crystal	space group	theory	conduction-band effective mass [mₑ]
Ir4Sb3AsSe4	R3	PBEsol	0.34
Ca2MgSbAs	Cmc21	PBEsol	0.31
Cu2CaGeSe4	I-42m	OFR2	0.15
CsKNb2O6	R3m	M11-L	1.70